Crystal, Symmetry, Case, Method, Remark, Smallest-magnitude principal value of the ⁶⁹Ga hyperfine tensor [MHz], Intermediate-magnitude principal value of the ⁶⁹Ga hyperfine tensor [MHz], Largest-magnitude principal value of the ⁶⁹Ga hyperfine tensor [MHz]
wurtzite GaN, "P63mc, No. 186", "Cd(Ga)-Mg(Ga) pair, charge -1, spin 1/2, about Cs symmetry, nucleus: Ga with 4 N at 1.93 to 1.96 Å, 5.12 Å from the atom with the most spin, mean of 2 alike", HSE06, the isotropic part lacks core polarization, -6.18, -11.3, -11.5
β-Ga2O3, -, "Fe(Ga)-S(O) pair, charge 0, spin 5/2, on the O site with 3 Ga at a mean 1.91 Å and the Ga site with 6 O at a mean 2.00 Å, about C1 symmetry, nucleus: Ga with 4 O at 1.83 to 1.86 Å, 3.35 Å from the atom with the most spin", HSE06, the isotropic part lacks core polarization, 4.60, 5.16, 7.02